Relaxed structures from a DFT study of Mg at the coincidence interface of Mo(110) with Ta-terminated WC-type TaN(0001)

They can include metastable forms and reference structures, such as a clean host or a free molecule. Learned potentials proposed many of the starting structures, and made any amorphous part.

A periodic cell (MgMo89N42Ta56), relaxed in r2SCAN with the first 43 atoms held:
188
Lattice="0 7.7175 0 -13.6428 0 0 -0.8689 -1.413 24.5561" pbc="T T T"
Mo -1.758 2.197 0.004
N -2.921 0.584 20.647
N -0.978 2.755 20.648
N -3.889 3.339 20.65
N -1.952 5.534 20.647
N -7.773 -1.166 20.66
N -10.701 -0.664 20.681
N -13.643 -0.034 20.654
N -5.828 1.098 20.654
N -8.746 1.564 20.668
N -11.68 2.104 20.679
N -6.8 3.826 20.656
N -9.723 4.302 20.677
N -12.662 4.89 20.669
N -4.857 6.083 20.653
Ta -3.247 -0.994 22.13
Ta -6.16 -0.54 22.134
Ta -9.056 -0.163 22.14
Ta -11.999 0.39 22.127
Ta -1.297 1.133 22.113
Ta -4.219 1.757 22.135
Ta -7.124 2.152 22.134
Ta -10.029 2.562 22.143
Ta -12.984 3.204 22.12
Ta -2.275 3.939 22.121
Ta -5.192 4.478 22.135
Ta -8.088 4.849 22.136
Ta -11.01 5.319 22.138
Ta -13.963 6.031 22.116
Mo -5.319 0.777 24.472
Mo -13.533 0.854 24.507
Mo -8.064 0.914 24.455
Mo -10.793 0.975 24.521
Mo -3.522 3.332 24.538
Mo -14.448 3.413 24.513
Mo -6.231 3.389 24.458
Mo -11.696 3.512 24.545
Mo -8.98 3.528 24.464
Mo -4.416 5.9 24.501
Mo -12.614 6.034 24.532
Mo -7.147 6.01 24.453
Mo -1.721 5.962 24.546
Mo -9.89 6.125 24.488
Mo -8.099 1.005 2.147
Mo -5.382 0.976 2.136
Mo -6.29 3.56 2.134
Mo -7.192 6.144 2.133
Mo -13.559 0.978 2.217
Mo -10.833 1.011 2.18
Mo -2.657 0.96 2.175
Mo -3.568 3.536 2.169
Mo -0.824 3.539 2.2
Mo -11.745 3.575 2.201
Mo -9.005 3.582 2.157
Mo -12.652 6.135 2.213
Mo -4.478 6.114 2.151
Mo -1.738 6.106 2.188
Mo -9.916 6.155 2.171
Mo -12.644 2.269 4.41
Mo -9.912 2.277 4.401
Mo -7.193 2.273 4.379
Mo -4.477 2.26 4.383
Mo -1.744 2.261 4.408
Mo -13.562 4.841 4.408
Mo -10.82 4.846 4.408
Mo -8.102 4.849 4.393
Mo -5.384 4.839 4.382
Mo -2.659 4.829 4.394
Mo -11.73 7.414 4.413
Mo -9.003 7.425 4.389
Mo -6.293 7.416 4.381
Mo -3.566 7.4 4.388
Mo -0.839 7.41 4.403
Mo -13.549 0.977 6.625
Mo -10.817 0.981 6.636
Mo -5.378 0.965 6.629
Mo -2.657 0.975 6.619
Mo -6.288 3.542 6.636
Mo -3.566 3.545 6.621
Mo -11.728 3.556 6.628
Mo -8.997 3.55 6.634
Mo -0.829 3.553 6.62
Mo -12.648 6.129 6.62
Mo -9.911 6.128 6.642
Mo -7.192 6.121 6.64
Mo -4.474 6.113 6.625
Mo -1.734 6.118 6.63
Mo -8.11 0.981 6.652
Mo -3.556 -0.348 8.845
Mo -0.834 -0.321 8.807
Mo -1.733 2.237 8.816
Mo -12.662 2.259 8.814
Mo -2.641 4.806 8.83
Mo -10.797 4.898 8.814
Mo -11.735 -0.292 8.858
Mo -8.985 -0.293 8.886
Mo -6.282 -0.327 8.878
Mo -7.18 2.247 8.878
Mo -4.471 2.232 8.852
Mo -9.927 2.3 8.905
Mo -13.536 4.825 8.861
Mo -8.09 4.842 8.889
Mo -5.378 4.807 8.864
Mo -2.665 0.892 11.024
Mo -3.558 3.444 11.035
Mo -5.353 0.868 11.099
Mo -13.541 1.006 11.065
Mo -10.799 1.044 11.075
Mo -8.094 0.977 11.128
Mo -6.268 3.465 11.116
Mo -0.886 3.527 11.107
Mg -11.691 3.639 11.067
Mo -8.948 3.591 11.112
Mo -4.461 5.994 11.064
Mo -7.167 6.092 11.13
Mo -1.743 6.09 11.067
Mo -12.655 6.226 11.059
Mo -9.936 6.194 11.105
Ta -10.042 2.59 13.436
Ta -6.17 -0.506 13.459
Ta -9.064 -0.141 13.455
Ta -12.009 0.406 13.468
Ta -1.313 1.112 13.473
Ta -4.231 1.772 13.457
Ta -7.135 2.181 13.459
Ta -13.01 3.194 13.473
Ta -2.292 3.934 13.48
Ta -5.202 4.505 13.455
Ta -8.101 4.882 13.452
Ta -11.024 5.354 13.464
Ta -13.965 6.003 13.481
Ta -3.257 6.722 13.466
N -10.706 -0.652 14.915
N -13.647 -0.041 14.931
N -2.928 0.589 14.943
N -5.834 1.113 14.94
N -8.756 1.583 14.923
N -11.687 2.104 14.918
N -0.978 2.755 14.941
N -3.898 3.346 14.945
N -6.807 3.841 14.936
N -9.727 4.32 14.917
N -12.671 4.893 14.926
N -1.959 5.534 14.947
N -4.865 6.094 14.942
N -7.779 6.569 14.935
Ta -9.089 -0.059 16.35
Ta -10.064 2.687 16.345
Ta -11.038 5.44 16.35
Ta -6.167 -0.563 16.354
Ta -12.014 0.487 16.352
Ta -1.296 1.088 16.355
Ta -4.221 1.661 16.355
Ta -7.141 2.176 16.352
Ta -12.985 3.256 16.352
Ta -2.272 3.857 16.359
Ta -5.195 4.41 16.354
Ta -8.114 4.915 16.35
Ta -13.964 6.032 16.356
Ta -3.247 6.622 16.356
N -10.71 -0.618 17.797
N -13.636 -0.034 17.796
N -2.918 0.553 17.796
N -5.839 1.087 17.797
N -8.762 1.597 17.796
N -11.685 2.144 17.796
N -0.967 2.737 17.796
N -3.893 3.31 17.797
N -6.813 3.829 17.796
N -9.736 4.344 17.796
N -12.66 4.911 17.797
N -1.943 5.507 17.797
N -4.866 6.06 17.797
N -7.787 6.57 17.796
Ta -3.243 -1.098 19.237
Ta -6.164 -0.571 19.24
Ta -9.086 -0.069 19.243
Ta -12.009 0.485 19.241
Ta -1.293 1.088 19.235
Ta -4.217 1.657 19.238
Ta -7.137 2.168 19.24
Ta -10.06 2.68 19.244
Ta -12.984 3.257 19.24
Ta -2.269 3.857 19.236
Ta -5.191 4.405 19.239
Ta -8.111 4.907 19.241
Ta -11.035 5.437 19.244
Ta -13.96 6.032 19.238

A periodic cell (MgMo89N42Ta56), relaxed in r2SCAN with the first 43 atoms held:
188
Lattice="0 7.7175 0 -13.6428 0 0 -0.8689 -1.413 24.5561" pbc="T T T"
Mo -1.758 2.197 0.004
N -2.921 0.584 20.647
N -0.978 2.755 20.648
N -3.889 3.339 20.65
N -1.952 5.534 20.647
N -7.773 -1.166 20.66
N -10.701 -0.664 20.681
N -13.643 -0.034 20.654
N -5.828 1.098 20.654
N -8.746 1.564 20.668
N -11.68 2.104 20.679
N -6.8 3.826 20.656
N -9.723 4.302 20.677
N -12.662 4.89 20.669
N -4.857 6.083 20.653
Ta -3.247 -0.994 22.13
Ta -6.16 -0.54 22.134
Ta -9.056 -0.163 22.14
Ta -11.999 0.39 22.127
Ta -1.297 1.133 22.113
Ta -4.219 1.757 22.135
Ta -7.124 2.152 22.134
Ta -10.029 2.562 22.143
Ta -12.984 3.204 22.12
Ta -2.275 3.939 22.121
Ta -5.192 4.478 22.135
Ta -8.088 4.849 22.136
Ta -11.01 5.319 22.138
Ta -13.963 6.031 22.116
Mo -5.319 0.777 24.472
Mo -13.533 0.854 24.507
Mo -8.064 0.914 24.455
Mo -10.793 0.975 24.521
Mo -3.522 3.332 24.538
Mo -14.448 3.413 24.513
Mo -6.231 3.389 24.458
Mo -11.696 3.512 24.545
Mo -8.98 3.528 24.464
Mo -4.416 5.9 24.501
Mo -12.614 6.034 24.532
Mo -7.147 6.01 24.453
Mo -1.721 5.962 24.546
Mo -9.89 6.125 24.488
Mo -8.1 1.015 2.143
Mo -5.385 0.986 2.137
Mo -6.29 3.568 2.131
Mo -7.197 6.153 2.138
Mo -13.559 0.989 2.214
Mo -10.834 1.019 2.185
Mo -2.656 0.97 2.179
Mo -3.572 3.546 2.164
Mo -0.826 3.55 2.204
Mo -11.748 3.587 2.198
Mo -9.008 3.591 2.161
Mo -12.656 6.147 2.217
Mo -4.478 6.124 2.153
Mo -1.74 6.115 2.187
Mo -9.919 6.167 2.17
Mo -12.648 2.288 4.415
Mo -9.914 2.298 4.397
Mo -7.203 2.293 4.384
Mo -4.48 2.277 4.382
Mo -1.754 2.282 4.4
Mo -2.659 4.848 4.4
Mo -13.564 4.861 4.412
Mo -10.823 4.866 4.408
Mo -8.102 4.868 4.386
Mo -5.39 4.855 4.381
Mo -11.735 7.436 4.412
Mo -9.012 7.442 4.401
Mo -6.296 7.434 4.382
Mo -3.573 7.42 4.385
Mo -0.839 7.432 4.409
Mo -13.566 1.01 6.619
Mo -10.827 1.013 6.642
Mo -8.105 1.007 6.645
Mo -5.389 0.997 6.629
Mo -2.655 1.001 6.627
Mo -11.733 3.581 6.635
Mo -6.292 3.568 6.634
Mo -3.574 3.575 6.618
Mo -0.827 3.577 6.624
Mo -7.2 6.147 6.64
Mo -4.481 6.143 6.622
Mo -12.644 6.155 6.625
Mo -9.912 6.153 6.639
Mo -1.75 6.154 6.619
Mo -9.024 3.585 6.656
Mo -3.563 -0.305 8.835
Mo -0.81 -0.289 8.85
Mo -11.716 -0.207 8.812
Mo -4.479 2.261 8.849
Mo -1.751 2.283 8.806
Mo -2.652 4.84 8.823
Mo -13.583 4.869 8.807
Mo -9.005 -0.258 8.888
Mo -6.293 -0.299 8.876
Mo -12.658 2.321 8.851
Mo -9.905 2.323 8.887
Mo -7.196 2.288 8.889
Mo -5.388 4.844 8.861
Mo -10.848 4.917 8.901
Mo -8.096 4.863 8.885
Mo -2.668 0.969 11.04
Mo -3.58 3.484 11.021
Mo -5.371 0.894 11.089
Mo -8.09 1.022 11.134
Mo -13.583 1.116 11.063
Mo -10.853 1.114 11.092
Mo -6.269 3.5 11.117
Mo -9.019 3.626 11.128
Mo -0.828 3.611 11.077
Mo -11.725 3.667 11.067
Mo -4.468 6.044 11.057
Mo -7.19 6.108 11.125
Mo -1.811 6.147 11.096
Mo -9.872 6.236 11.103
Mg -12.618 6.256 11.067
Ta -11.003 5.312 13.435
Ta -6.166 -0.499 13.457
Ta -9.059 -0.129 13.451
Ta -11.994 0.373 13.46
Ta -1.291 1.067 13.476
Ta -4.221 1.761 13.461
Ta -7.129 2.196 13.46
Ta -10.026 2.571 13.455
Ta -12.985 3.163 13.476
Ta -2.281 3.892 13.475
Ta -5.196 4.505 13.456
Ta -8.093 4.881 13.459
Ta -13.979 5.958 13.473
Ta -3.259 6.706 13.472
N -10.695 -0.663 14.912
N -13.641 -0.063 14.924
N -2.926 0.573 14.945
N -5.829 1.109 14.941
N -8.744 1.577 14.933
N -11.675 2.091 14.912
N -0.977 2.726 14.937
N -3.894 3.338 14.944
N -6.8 3.84 14.941
N -9.722 4.312 14.92
N -12.655 4.854 14.922
N -1.948 5.518 14.942
N -4.862 6.087 14.943
N -7.773 6.566 14.935
Ta -9.083 -0.068 16.35
Ta -12.007 0.472 16.347
Ta -10.058 2.679 16.349
Ta -11.033 5.431 16.344
Ta -13.955 6.015 16.35
Ta -6.163 -0.569 16.354
Ta -1.291 1.073 16.354
Ta -4.216 1.653 16.356
Ta -7.135 2.172 16.355
Ta -12.983 3.242 16.352
Ta -2.267 3.846 16.357
Ta -5.189 4.404 16.356
Ta -8.11 4.91 16.353
Ta -3.241 6.611 16.357
N -10.707 -0.626 17.794
N -13.632 -0.045 17.793
N -2.914 0.545 17.795
N -5.835 1.083 17.798
N -8.758 1.591 17.798
N -11.681 2.135 17.795
N -0.965 2.728 17.795
N -3.889 3.303 17.797
N -6.809 3.825 17.798
N -9.733 4.339 17.796
N -12.656 4.903 17.793
N -1.938 5.498 17.795
N -4.862 6.055 17.798
N -7.783 6.566 17.798
Ta -3.241 -1.102 19.237
Ta -6.162 -0.573 19.24
Ta -9.084 -0.071 19.243
Ta -12.008 0.481 19.24
Ta -1.291 1.083 19.234
Ta -4.215 1.653 19.239
Ta -7.135 2.166 19.241
Ta -10.059 2.677 19.244
Ta -12.982 3.253 19.239
Ta -2.267 3.852 19.236
Ta -5.189 4.402 19.24
Ta -8.11 4.904 19.242
Ta -11.034 5.433 19.243
Ta -13.958 6.027 19.236

A periodic cell (MgMo89N42Ta56), relaxed in r2SCAN with the first 43 atoms held:
188
Lattice="0 7.7175 0 -13.6428 0 0 -0.8689 -1.413 24.5561" pbc="T T T"
Mo -1.758 2.197 0.004
N -2.921 0.584 20.647
N -0.978 2.755 20.648
N -3.889 3.339 20.65
N -1.952 5.534 20.647
N -7.773 -1.166 20.66
N -10.701 -0.664 20.681
N -13.643 -0.034 20.654
N -5.828 1.098 20.654
N -8.746 1.564 20.668
N -11.68 2.104 20.679
N -6.8 3.826 20.656
N -9.723 4.302 20.677
N -12.662 4.89 20.669
N -4.857 6.083 20.653
Ta -3.247 -0.994 22.13
Ta -6.16 -0.54 22.134
Ta -9.056 -0.163 22.14
Ta -11.999 0.39 22.127
Ta -1.297 1.133 22.113
Ta -4.219 1.757 22.135
Ta -7.124 2.152 22.134
Ta -10.029 2.562 22.143
Ta -12.984 3.204 22.12
Ta -2.275 3.939 22.121
Ta -5.192 4.478 22.135
Ta -8.088 4.849 22.136
Ta -11.01 5.319 22.138
Ta -13.963 6.031 22.116
Mo -5.319 0.777 24.472
Mo -13.533 0.854 24.507
Mo -8.064 0.914 24.455
Mo -10.793 0.975 24.521
Mo -3.522 3.332 24.538
Mo -14.448 3.413 24.513
Mo -6.231 3.389 24.458
Mo -11.696 3.512 24.545
Mo -8.98 3.528 24.464
Mo -4.416 5.9 24.501
Mo -12.614 6.034 24.532
Mo -7.147 6.01 24.453
Mo -1.721 5.962 24.546
Mo -9.89 6.125 24.488
Mo -8.106 1.026 2.148
Mo -5.387 0.997 2.139
Mo -6.294 3.58 2.131
Mo -4.483 6.135 2.148
Mo -7.199 6.162 2.134
Mo -13.563 1.001 2.218
Mo -10.837 1.031 2.184
Mo -2.659 0.98 2.177
Mo -11.75 3.597 2.203
Mo -9.01 3.601 2.156
Mo -3.572 3.556 2.167
Mo -0.827 3.561 2.201
Mo -1.742 6.127 2.189
Mo -12.659 6.16 2.214
Mo -9.923 6.176 2.173
Mo -12.654 2.311 4.413
Mo -9.924 2.318 4.408
Mo -7.208 2.313 4.384
Mo -4.489 2.299 4.379
Mo -1.756 2.305 4.405
Mo -13.57 4.883 4.414
Mo -10.826 4.889 4.404
Mo -8.113 4.889 4.389
Mo -5.395 4.875 4.379
Mo -2.669 4.872 4.392
Mo -3.574 7.44 4.39
Mo -11.738 7.457 4.411
Mo -9.014 7.463 4.394
Mo -6.303 7.452 4.381
Mo -0.841 7.454 4.412
Mo -13.564 1.041 6.622
Mo -10.831 1.042 6.641
Mo -8.115 1.038 6.644
Mo -5.397 1.03 6.626
Mo -2.672 1.042 6.616
Mo -11.745 3.618 6.638
Mo -6.304 3.603 6.634
Mo -3.575 3.605 6.623
Mo -0.844 3.614 6.619
Mo -12.651 6.183 6.632
Mo -7.209 6.176 6.637
Mo -4.492 6.179 6.62
Mo -1.751 6.182 6.622
Mo -9.021 3.614 6.65
Mo -9.939 6.192 6.658
Mo -3.575 -0.267 8.831
Mo -0.862 -0.236 8.8
Mo -4.487 2.311 8.838
Mo -1.731 2.321 8.842
Mo -12.638 2.408 8.809
Mo -13.582 4.935 8.839
Mo -2.671 4.893 8.809
Mo -6.306 -0.255 8.872
Mo -11.771 -0.182 8.895
Mo -9.015 -0.235 8.888
Mo -7.21 2.319 8.887
Mo -9.923 2.364 8.885
Mo -10.828 4.942 8.886
Mo -8.114 4.91 8.897
Mo -5.401 4.878 8.854
Mo -3.592 3.573 11.026
Mo -4.494 6.093 11.036
Mo -5.381 0.945 11.082
Mo -8.115 1.042 11.131
Mo -2.737 1.047 11.073
Mg -13.55 1.157 11.067
Mo -10.798 1.163 11.092
Mo -6.288 3.529 11.107
Mo -11.772 3.749 11.078
Mo -9.017 3.675 11.136
Mo -0.873 3.735 11.071
Mo -7.191 6.145 11.127
Mo -1.755 6.231 11.08
Mo -12.652 6.287 11.059
Mo -9.946 6.278 11.125
Ta -11.964 0.323 13.438
Ta -6.158 -0.497 13.458
Ta -9.049 -0.132 13.46
Ta -1.306 1.004 13.473
Ta -4.223 1.742 13.467
Ta -7.126 2.206 13.459
Ta -10.018 2.581 13.451
Ta -12.963 3.112 13.458
Ta -2.256 3.841 13.474
Ta -5.184 4.497 13.459
Ta -8.086 4.897 13.461
Ta -10.989 5.29 13.455
Ta -13.954 5.922 13.482
Ta -3.246 6.658 13.472
N -10.686 -0.674 14.917
N -13.623 -0.112 14.926
N -2.915 0.554 14.943
N -5.825 1.102 14.942
N -8.737 1.572 14.935
N -11.662 2.073 14.909
N -0.967 2.697 14.924
N -3.891 3.319 14.944
N -6.793 3.836 14.942
N -9.709 4.303 14.931
N -12.643 4.836 14.911
N -1.947 5.485 14.941
N -4.856 6.077 14.945
N -7.764 6.564 14.942
Ta -12.001 0.459 16.342
Ta -1.281 1.053 16.348
Ta -10.051 2.668 16.35
Ta -12.976 3.222 16.345
Ta -11.026 5.419 16.348
Ta -6.156 -0.576 16.357
Ta -9.077 -0.074 16.353
Ta -4.21 1.64 16.357
Ta -7.13 2.165 16.355
Ta -2.26 3.827 16.353
Ta -5.184 4.394 16.356
Ta -8.103 4.904 16.356
Ta -13.951 5.995 16.353
Ta -3.236 6.596 16.358
N -10.703 -0.633 17.795
N -13.627 -0.056 17.79
N -2.909 0.535 17.795
N -5.831 1.077 17.799
N -8.753 1.586 17.799
N -11.677 2.125 17.792
N -0.96 2.715 17.791
N -3.884 3.295 17.796
N -6.804 3.82 17.799
N -9.728 4.331 17.799
N -12.651 4.891 17.792
N -1.936 5.486 17.795
N -4.858 6.048 17.798
N -7.778 6.561 17.8
Ta -3.239 -1.107 19.237
Ta -6.16 -0.576 19.241
Ta -9.082 -0.075 19.244
Ta -12.005 0.476 19.239
Ta -1.289 1.077 19.233
Ta -4.212 1.649 19.239
Ta -7.133 2.163 19.241
Ta -10.057 2.673 19.245
Ta -12.98 3.247 19.237
Ta -2.264 3.847 19.235
Ta -5.186 4.398 19.24
Ta -8.108 4.901 19.243
Ta -11.032 5.429 19.244
Ta -13.956 6.021 19.236

A periodic cell (MgMo89N42Ta56), relaxed in r2SCAN with the first 43 atoms held:
188
Lattice="0 7.7175 0 -13.6428 0 0 -0.8689 -1.413 24.5561" pbc="T T T"
Mo -1.758 2.197 0.004
N -2.921 0.584 20.647
N -0.978 2.755 20.648
N -3.889 3.339 20.65
N -1.952 5.534 20.647
N -7.773 -1.166 20.66
N -10.701 -0.664 20.681
N -13.643 -0.034 20.654
N -5.828 1.098 20.654
N -8.746 1.564 20.668
N -11.68 2.104 20.679
N -6.8 3.826 20.656
N -9.723 4.302 20.677
N -12.662 4.89 20.669
N -4.857 6.083 20.653
Ta -3.247 -0.994 22.13
Ta -6.16 -0.54 22.134
Ta -9.056 -0.163 22.14
Ta -11.999 0.39 22.127
Ta -1.297 1.133 22.113
Ta -4.219 1.757 22.135
Ta -7.124 2.152 22.134
Ta -10.029 2.562 22.143
Ta -12.984 3.204 22.12
Ta -2.275 3.939 22.121
Ta -5.192 4.478 22.135
Ta -8.088 4.849 22.136
Ta -11.01 5.319 22.138
Ta -13.963 6.031 22.116
Mo -5.319 0.777 24.472
Mo -13.533 0.854 24.507
Mo -8.064 0.914 24.455
Mo -10.793 0.975 24.521
Mo -3.522 3.332 24.538
Mo -14.448 3.413 24.513
Mo -6.231 3.389 24.458
Mo -11.696 3.512 24.545
Mo -8.98 3.528 24.464
Mo -4.416 5.9 24.501
Mo -12.614 6.034 24.532
Mo -7.147 6.01 24.453
Mo -1.721 5.962 24.546
Mo -9.89 6.125 24.488
Mo -8.097 1 2.144
Mo -5.383 0.971 2.139
Mo -6.285 3.555 2.129
Mo -7.192 6.138 2.136
Mo -4.475 6.107 2.15
Mo -13.558 0.971 2.214
Mo -10.831 1.003 2.183
Mo -2.653 0.955 2.181
Mo -3.569 3.529 2.166
Mo -0.822 3.533 2.202
Mo -11.742 3.567 2.198
Mo -9.003 3.576 2.158
Mo -12.652 6.129 2.216
Mo -1.739 6.1 2.185
Mo -9.916 6.15 2.166
Mo -4.472 2.25 4.383
Mo -1.745 2.249 4.402
Mo -12.643 2.256 4.407
Mo -9.911 2.265 4.402
Mo -7.195 2.261 4.387
Mo -13.564 4.827 4.402
Mo -10.816 4.832 4.41
Mo -8.095 4.839 4.382
Mo -5.383 4.828 4.381
Mo -2.652 4.817 4.395
Mo -11.726 7.402 4.408
Mo -9.002 7.411 4.393
Mo -6.285 7.403 4.376
Mo -3.564 7.39 4.387
Mo -0.829 7.397 4.412
Mo -5.377 0.949 6.63
Mo -13.552 0.962 6.621
Mo -10.814 0.968 6.63
Mo -8.086 0.957 6.629
Mo -2.652 0.957 6.621
Mo -11.735 3.541 6.623
Mo -8.998 3.535 6.64
Mo -6.281 3.526 6.634
Mo -3.561 3.524 6.621
Mo -0.814 3.528 6.632
Mo -12.632 6.106 6.627
Mo -9.904 6.106 6.635
Mo -7.198 6.103 6.648
Mo -4.466 6.091 6.622
Mo -1.739 6.103 6.62
Mo -3.553 -0.363 8.844
Mo -11.742 -0.341 8.82
Mo -0.819 -0.35 8.811
Mo -1.724 2.216 8.821
Mo -9.883 2.295 8.816
Mo -13.564 4.808 8.816
Mo -2.636 4.777 8.838
Mo -6.27 -0.355 8.866
Mo -9.01 -0.307 8.906
Mo -12.62 2.236 8.872
Mo -7.178 2.236 8.885
Mo -4.465 2.209 8.853
Mo -10.814 4.825 8.866
Mo -8.071 4.82 8.884
Mo -5.37 4.79 8.866
Mo -2.65 0.872 11.024
Mo -3.556 3.406 11.037
Mo -12.609 6.151 11.044
Mo -5.353 0.841 11.099
Mo -13.603 0.925 11.103
Mg -10.769 1.035 11.068
Mo -8.027 0.954 11.118
Mo -6.249 3.457 11.122
Mo -0.819 3.503 11.089
Mo -11.739 3.64 11.066
Mo -9.021 3.561 11.116
Mo -4.447 5.979 11.07
Mo -1.745 6.039 11.05
Mo -9.876 6.143 11.087
Mo -7.173 6.055 11.126
Ta -9.079 -0.123 13.438
Ta -6.174 -0.516 13.457
Ta -12.034 0.428 13.469
Ta -1.323 1.146 13.484
Ta -4.235 1.777 13.456
Ta -7.142 2.181 13.453
Ta -10.054 2.626 13.468
Ta -12.995 3.218 13.487
Ta -2.29 3.945 13.473
Ta -5.205 4.505 13.456
Ta -8.102 4.872 13.455
Ta -11.03 5.371 13.462
Ta -13.979 6.036 13.47
Ta -3.263 6.734 13.461
N -10.717 -0.644 14.915
N -13.648 -0.018 14.935
N -2.933 0.595 14.945
N -5.839 1.114 14.936
N -8.758 1.589 14.921
N -11.7 2.132 14.928
N -0.989 2.767 14.948
N -3.901 3.353 14.944
N -6.811 3.844 14.936
N -9.736 4.327 14.921
N -12.672 4.905 14.926
N -1.959 5.548 14.942
N -4.868 6.098 14.94
N -7.789 6.574 14.926
Ta -9.094 -0.054 16.346
Ta -6.172 -0.56 16.351
Ta -12.015 0.497 16.352
Ta -1.3 1.097 16.359
Ta -4.225 1.666 16.354
Ta -7.144 2.18 16.35
Ta -10.067 2.693 16.352
Ta -12.992 3.269 16.358
Ta -2.277 3.867 16.357
Ta -5.198 4.415 16.354
Ta -8.118 4.921 16.35
Ta -11.043 5.451 16.352
Ta -13.967 6.043 16.355
Ta -3.25 6.629 16.355
N -10.713 -0.612 17.797
N -13.637 -0.028 17.797
N -2.922 0.557 17.797
N -5.842 1.09 17.795
N -8.764 1.6 17.796
N -11.688 2.15 17.799
N -0.971 2.744 17.798
N -3.895 3.313 17.796
N -6.815 3.832 17.795
N -9.738 4.35 17.798
N -12.664 4.919 17.798
N -1.946 5.512 17.796
N -4.868 6.064 17.796
N -7.79 6.574 17.795
Ta -3.245 -1.096 19.237
Ta -6.165 -0.569 19.239
Ta -9.087 -0.066 19.242
Ta -12.011 0.488 19.242
Ta -1.295 1.091 19.236
Ta -4.219 1.659 19.238
Ta -7.138 2.17 19.239
Ta -10.062 2.682 19.245
Ta -12.986 3.261 19.241
Ta -2.271 3.859 19.236
Ta -5.192 4.407 19.239
Ta -8.113 4.909 19.241
Ta -11.037 5.44 19.245
Ta -13.962 6.035 19.238
